DFT results

Formula  Symmetry  Case  Theory  Remark  Result
O3PbRu  Pm-3m  -  DFT (PBE)  doubtful: it includes the strain energy of another functional's geometry  formation energy -0.9 eV/atom
MoGeC2  P63mc  at 6 GPa  DFT (r2SCAN)  -  theoretical band gap 0.0 eV